Formula  System  Method  Remark  Hf 4f7/2 core ionization energy (relative to the vacuum level of the surface with no adsorbate, calibrated using one experimental peak) [eV]
clean monoclinic HfO2(-111) surface  surface Hf atom (bonded to 6 O and H; 1.4 Å below the adsorbate-free surface's top heavy atom) beside intact adsorbed SiH2(NHtBu)2, θ = 0.76 nm⁻²  r²SCAN ΔSCF on r²SCAN+rVV10 geometries  its lab check passed, but had no case like this; its calibration, in a metal, may not carry over; at best metastable, as a reacted form is lower; less sure for a transition metal in a compound  21.61